* *CH3C(CH2)NCCH2 → *CH3C(CH2)N + *CH2C on the Si-terminated (111) facet of NiSi2: rev-vdW-DF2 (remark: this method missed its lab check) Ea from the adsorbed reactant 1.12 eV, apparent activation energy relative to the gas-phase reactant -1.30 eV